{"compound": "reaction Ni(iPr-dad)* → Ni(CH3CH(CH3)NCHCNCH(CH3)CH3)* + H* on Si-terminated NiSi2(111)", "system": "iPr-dad: 1,4-diisopropyl-1,4-diazabutadiene", "method": "RPBE//rev-vdW-DF2", "remark": "this method puts whole depositions too far uphill", "ΔE_r (each adsorbed species calculated separately) [eV]": 0.07}
{"compound": "bare Mo(110)", "system": "reaction Ru(PhEt)(Et-chd) → C16H21Ru* + H* (by C-H scission; Ru(PhEt)(Et-chd) = (1-ethyl-1,4-cyclohexadiene)(ethylbenzene)ruthenium), 1.12 nm² cell", "method": "r2SCAN+rVV10", "remark": "not checked against measurements", "ΔE_rxn (separated reactants → adsorbed products) [eV]": -4.95}
{"compound": "CCHCHCO* dissociation to CCHCHC* + O* at the (111) surface of rhodium", "method": "RPBE//rev-vdW-DF2", "remark": "not checked against measurements", "ΔE_r (each adsorbed species calculated separately) [eV]": 0.10}
{"compound": "N(CH3)2 ligand loss, Al(N(CH3)2)Cl2* → AlCl2* + N(CH3)2*, on the Al/Ni-terminated (110) face of NiAl", "method": "rev-vdW-DF2", "remark": "this method puts whole depositions too far uphill", "ΔE_r (each adsorbed species calculated separately) [eV]": 0.78}
{"compound": "bare (0001) face of ruthenium", "system": "reaction phenol → OPh* + H* (by O-H scission), 1.01 nm² surface unit cell", "method": "rev-vdW-DF2//r2SCAN+rVV10", "remark": "not checked against measurements", "adsorbed-product state energy with respect to the isolated reactants (with annealing of the surface) [eV]": -3.23}
{"compound": "dissociation step *cyclo[CH2CH2CHCHCH] → *CpH + *H on the (100) surface of HfN (Hf/N-terminated)", "method": "RPBE//rev-vdW-DF2", "remark": "not checked against measurements; the program warned about an electronic state", "ΔE_r (each adsorbed species calculated separately) [eV]": -0.01}
{"compound": "dissociation of adsorbed CH3N into adsorbed CH2N and H on Mo/N-terminated β-Mo2N(001)", "method": "optB88-vdW//rev-vdW-DF2", "remark": "not checked against measurements", "ΔE_r (each adsorbed species calculated separately) [eV]": -0.10}
{"compound": "the reaction SiN(C(CH3)(NCH(CH3)2))(CH(CH3)2)* → iPr-amd* + Si* on Cu(111)", "system": "iPr-amd: N,N'-diisopropylacetamidinate", "method": "r2SCAN+rVV10//rev-vdW-DF2", "remark": "not checked against measurements", "ΔE_r (each adsorbed species calculated separately) [eV]": 0.66}
{"compound": "WO2I* dissociation to WOI* + O* at the (110) surface of tungsten", "method": "r2SCAN+rVV10//rev-vdW-DF2", "remark": "this method puts whole depositions too far uphill", "ΔE_r (each adsorbed species calculated separately) [eV]": -1.13}
{"compound": "amorphous Si3N4 with 4.3 NH2 and 4.3 NH per nm²", "system": "reaction N-H* + SiMe2Cl2 → N-SiMe2Cl* + HCl (SiMe2Cl2 = dichlorodimethylsilane), 1.16 nm² cell", "method": "r2SCAN+rVV10", "remark": "not checked against measurements; its edge-sharing tetrahedra may be unusually reactive; one patch of a glass that a learned potential made; other bonds change too; the slab has a lower form", "reaction energy from the separated reactants to the separated products [eV]": -0.20}
{"compound": "amorphous TiO2 film surface with an areal OH density of 4.1/nm²", "system": "reaction O-H* + MoO2Br2 → O-MoO2Br* + HBr, 1.46 nm² surface unit cell", "method": "rev-vdW-DF2//r2SCAN+rVV10", "remark": "not checked against measurements; one patch of a glass that a learned potential made", "ΔE_rxn (separated reactants → adsorbed products) [eV]": -0.76, "reaction energy from the separated reactants to the separated products [eV]": -0.38, "energy cost of desorbing the volatile by-product [eV]": 0.38}
{"compound": "SiHCl3(ads) → SiCl3(ads) + H(ads) on NiSi(111) with mixed Ni/Si termination", "method": "r2SCAN+rVV10//rev-vdW-DF2", "remark": "not checked against measurements", "ΔE_r (each adsorbed species calculated separately) [eV]": -1.50}
{"compound": "dried a-SiO2 substrate with strained Si exposed at the surface and free OH at 1.4 groups/nm²", "system": "reaction Hf(NMe2)4 → HfC4H12N2* + C2H6N* + C2H6N* (Hf(NMe2)4 = tetrakis(dimethylamido)hafnium) at a full inhibitor layer of butanethiol (bound by BuSH → C4H9S* + H*; 0.7 per nm²), 1.45 nm² surface unit cell", "method": "r2SCAN+rVV10", "remark": "not checked against measurements; one patch of a glass that a learned potential made; the slab has a lower form", "ΔE_rxn (separated reactants → adsorbed products) [eV]": -2.04}
{"compound": "surface decomposition of SiH2Cl* to SiHCl* + H* on the Si termination of tetragonal-phase MoSi2(112)", "method": "r2SCAN+rVV10//rev-vdW-DF2", "remark": "not checked against measurements", "ΔE_r (each adsorbed species calculated separately) [eV]": -0.44}
{"compound": "hydrogenated amorphous silicon carbonitride (SiCN:H) with 39% H (modelled as Si36N22C28H54)", "system": "reaction Si-H + H2S → Si-SH + H2 of one molecule with one Si-H bond, at one 1.49 Å bond picked as typical, with the attacked Si bonded to H at 1.49, N at 1.74, N at 1.75 and C at 1.88 Å, and the leaving H to 1 Si", "method": "PBE0-D3(BJ) on r2SCAN+rVV10 geometries", "remark": "the same calculation in r2SCAN+rVV10 missed its lab check on reaction energies; the glass is a bond-switching model", "final-state energy relative to the free reactant molecule and pristine glass (by-product in the gas phase, negative if exoergic) [eV]": -0.47}
{"compound": "the reaction SiHCl3* → SiCl3* + H* on Si-terminated MnP-type RhSi(011) (axes b < a < c)", "method": "r2SCAN+rVV10//rev-vdW-DF2", "remark": "not checked against measurements", "ΔE_r (each adsorbed species calculated separately) [eV]": -1.07}
{"compound": "pristine TiN(100)", "system": "reaction butanal → C4H7O* + H* (by C-H scission, with the H going to the surface's N), 1.16 nm² surface unit cell", "method": "r2SCAN+rVV10", "remark": "not checked against measurements", "ΔE_rxn (separated reactants → adsorbed products) [eV]": -0.81}
{"compound": "the reaction Al(C2H5)2* + RuF5* → Al(C2H5)2F* + RuF4* on Al-terminated RuAl(100)", "method": "RPBE//rev-vdW-DF2", "remark": "this method puts whole depositions too far uphill", "ΔE_r (each adsorbed species calculated separately) [eV]": -2.44}
{"compound": "bare (0001) face of cobalt", "system": "reaction AcOH → C2H3O2* + H* (by C-H scission; AcOH = acetic acid), 0.84 nm² surface unit cell", "method": "RPBE//r2SCAN+rVV10", "remark": "not checked against measurements", "ΔE_rxn (separated reactants → adsorbed products) [eV]": 0.60}
{"compound": "TaCl4* → TaCl3* + Cl* on the Si-terminated TaSi2(10-12) surface", "method": "r2SCAN+rVV10//rev-vdW-DF2", "remark": "this method puts whole depositions too far uphill; the surface itself rearranges", "ΔE_r (each adsorbed species calculated separately) [eV]": -0.99}
{"compound": "amorphous Al2O3 film surface with an areal OH density of 7.2/nm²", "system": "reaction OH* + HCOOH → O2CH* + H2O, 1.11 nm² surface unit cell", "method": "rev-vdW-DF2//r2SCAN+rVV10", "remark": "not checked against measurements; one patch of a glass that a learned potential made; other bonds change too; the slab has a lower form", "reaction energy from the separated reactants to the separated products [eV]": -0.03, "energy cost of desorbing the volatile by-product [eV]": 1.08}
{"compound": "dissociation of adsorbed BO into adsorbed B and adsorbed O on the Si-terminated (111) surface of C54 TiSi2", "method": "RPBE//rev-vdW-DF2", "remark": "not checked against measurements; the surface itself rearranges", "ΔE_r (each adsorbed species calculated separately) [eV]": -0.09}
{"compound": "H transfer from N2H4* to hfac* to form Hhfac* and NH2NH* on the Ir(111) surface", "system": "Hhfac: hexafluoroacetylacetone (enol), hfac: hexafluoroacetylacetonate", "method": "rev-vdW-DF2", "remark": "not checked against measurements", "ΔE_r (each adsorbed species calculated separately) [eV]": -0.36}
{"compound": "reaction Ti(N(CH3)2)* → Ti* + N(CH3)2* on Si-terminated TiSi(210) (axes b < c < a)", "method": "RPBE//rev-vdW-DF2", "remark": "this method puts whole depositions too far uphill", "ΔE_r (each adsorbed species calculated separately) [eV]": 0.94}
{"compound": "amorphous HfO2 film surface with an areal OH density of 6.7/nm²", "system": "reaction HfCl4 → HfCl3* + Cl*, 1.19 nm² surface unit cell", "method": "rev-vdW-DF2//r2SCAN+rVV10", "remark": "not checked against measurements; one patch of a glass that a learned potential made", "ΔE_rxn (separated reactants → adsorbed products) [eV]": -2.12}
{"compound": "reaction Al(CH3CH(CH3)O)(N(CH3)2)2* → Al(CH3CH(CH3)O)(N(CH3)2)* + N(CH3)2* on Al-terminated γ-TiAl(110)", "method": "rev-vdW-DF2", "remark": "this method puts whole depositions too far uphill", "ΔE_r (each adsorbed species calculated separately) [eV]": 0.14}
{"compound": "reaction Co(iPr-amd)2* → Co(CH3CH(CH2)NC(CH3)NCH(CH3)CH3)(iPr-amd)* + H* on Co/Si-terminated CoSi(100)", "system": "iPr-amd: N,N'-diisopropylacetamidinate", "method": "r2SCAN+rVV10//rev-vdW-DF2", "remark": "this method puts whole depositions too far uphill; the energy of spin polarization is rev-vdW-DF2's; close to its periodic image, so may depend on the cell's size; may be bound too weakly, as this method favours another spin; the slab's lower magnetic state isn't used", "ΔE_r (each adsorbed species calculated separately) [eV]": -0.29}
{"compound": "SiF3_ad → SiF2_ad + F_ad on PtSi (011) (Si-terminated, axes b < a < c)", "method": "optB88-vdW//rev-vdW-DF2", "remark": "not checked against measurements", "ΔE_r (each adsorbed species calculated separately) [eV]": -0.09}
{"compound": "H-covered Si0.75Ge0.25(001)-2×1, strained to the lattice of Si (−1.0%)", "system": "reaction H* + H* → H2(g) (recombinative desorption) at neighbouring atoms of two dimers in one row (Si-H and Si-H), 2.36 nm² cell", "method": "r2SCAN+rVV10", "remark": "not checked against measurements; one random arrangement of the alloy", "reaction energy including product desorption [eV]": 2.34, "ΔE(ads. products), pre-desorption reaction energy [eV]": 2.30, "energy needed to release the adsorbed product into the gas phase [eV]": 0.04}
{"compound": "H-terminated Si(110) except at the reaction site", "system": "reaction SiH2Cl* + H* → SiH2* + HCl(g) (elimination from an adsorbed fragment; the group's Cl leaves with the other site's H, and its Si atom bonds to that site) at two bonded surface atoms (Si-SiH2Cl and Si-H), surface cell area 1.25 nm²", "method": "HSE06-D3(BJ)//r2SCAN+rVV10", "remark": "not checked against measurements", "reaction energy including product desorption [eV]": 2.52, "ΔE(ads. products), pre-desorption reaction energy [eV]": 2.29, "energy needed to release the adsorbed product into the gas phase [eV]": 0.23}
{"compound": "the reaction NH2* + NH* → NH3* + N* on N-terminated ε-TaN(10-11)", "method": "RPBE//rev-vdW-DF2", "remark": "not checked against measurements", "ΔE_r (each adsorbed species calculated separately) [eV]": 1.02}
{"compound": "amorphous MoO3 with 4.1 OH per nm² (a model of molybdenum's native oxide)", "system": "reaction C3H9OSi* + H2 → C3H10OSi + H* at a full inhibitor layer of (dimethylamino)trimethylsilane (bound by SiMe3(NMe2) + H* → SiC3H9* + C2H7N; 2.7 per nm²), 1.46 nm² cell", "method": "ωB97M-V//r2SCAN+rVV10", "remark": "r2SCAN+rVV10 missed its lab check on layers' densities and losses; one patch of a glass that a learned potential made", "ΔE_rxn (separated reactants → adsorbed products) [eV]": 0.61, "reaction energy from the separated reactants to the separated products [eV]": 1.30, "energy cost of desorbing the volatile by-product [eV]": 0.68}